Calculated properties

crystal  symmetry  case  method  remark  static ε_r  observed
HgMg5S4Te2  R3  -  GGA-PBEsol  -  9.5  -
Al5GaP5As  Cm, no. 8  at 2 GPa  GGA-PBEsol  -  10.9  -
Cs5HF4  C2/m  -  GGA-PBEsol  -  10.1  -
β-hafnium molybdate  -  -1% biaxial strain in the (001) plane  r²SCAN  -  12.4  -
rhombohedral lanthanum aluminate  -  -  SG4  -  27.1  static permittivity 23 (perovskite)
Mg2Cd3ZnO6  C2  -  r2SCAN+D3(BJ)  -  7.7  -
Li2InGaSe4  I-4  +2% uniaxial strain along [001]  r²SCAN  -  8.3  -
SrGeP2O8  C2/m, no. 12  +0.5% uniaxial strain along [010]  r²SCAN  -  10.9  -
BeMgGe2As4  I-4, no. 82  -  GGA-PBEsol  doubtful  15.3  -
ordered In0.2Ga0.4Al0.4As  Cm, no. 8  -  GGA-PBEsol  doubtful  14.4  -
Ba3SiSe5  I4/mcm, no. 140  -  GGA-PBEsol  -  17.4  -
ZnSr2O2Br2  C2/m, no. 12  -0.5% biaxial strain in the (100) plane  r²SCAN  -  10.6  -
PbLi2I4  C2/m, no. 12  -  r²SCAN  -  10.4  -
MgSr4AsP7  Cm, no. 8  -  r²SCAN  -  16.1  -
Ga2ZnSTe2Se  P1, no. 1  -1.6% biaxial strain in the (100) plane  r²SCAN  -  10.7  -
ZnBaBO3F  P-6, no. 174  +1% biaxial strain in the (11-20) plane  r²SCAN  -  10.4  -
SnIn4O8  C2/m, no. 12  -2.4% uniaxial strain along [001]  GGA-PBEsol  doubtful  11.3  -
Li4HF3  Pm-3m  +1.5% shear strain between [110] and [001]  r²SCAN  -  9.2  -
Bi2ScNaO6  R3, no. 146  +3% biaxial strain in the (0001) plane  GGA-PBEsol  doubtful  25.8  -
InHgRbF6  P312, no. 149  -  r²SCAN  -  6.2  -
ZrLi2Ag2O4  C2/m, no. 12  -  r²SCAN  -  17.1  -
ScAgCdTe3  P1, no. 1  -  GGA-PBEsol  doubtful  11.8  -
ordered MgSn0.5Ge0.5N2  Pmn21, no. 31  -1% uniaxial strain along [100]  GGA-PBEsol  -  9.8  -
alpha-beryllium oxide  -  +2% uniaxial strain along [1-100]  GGA-PBEsol  -  7.3  unstrained BeO (P63mc): static permittivity 6.6